| formula | case | functional | remark | calculated mean energy of the minority-spin Pb s level in the gap (above the valence band edge) [eV] | calculated bottom of the minority-spin Pb s level in the gap (above the valence band edge) [eV] | calculated top of the minority-spin Pb s level in the gap (above the valence band edge) [eV] | filling of the minority-spin Pb s level in the gap [%] | share on Pb of the minority-spin Pb s level in the gap [%] |
|---|---|---|---|---|---|---|---|---|
| Pb-doped InGaZnO₄ (R3m, 11.1% of In sites substituted, 1.4×10²¹ cm⁻³) | crystal with separate Ga and Zn layers, neutral dopants in a periodic supercell, undoped r2SCAN lattice parameters, without SOC | TASK on r2SCAN geometries | not checked against measurements | 2.16 | 2.06 | 2.23 | 0.0 | 37 |